Task: estimate the r²SCAN result for Ga<sub>5</sub>Cd<sub>2</sub>Cu<sub>4</sub>Na (space group P4/mbm, #127).
Answer: volume 16 Å³/atom